DFT results

| compound | space group | functional | result |
|---|---|---|---|
| Ti2InGa | P4/mmm | r²SCAN | C13 74.91 GPa; C33 188.7 GPa; C44 90.89 GPa; ν_VRH 0.252; polycrystalline longitudinal sound velocity 5.526 km/s; shear sound speed (polycrystalline) 3.181 km/s |
| Ta5Nb4 | Fmmm, #69 | r²SCAN | cell volume per atom 18 Å³ per atom |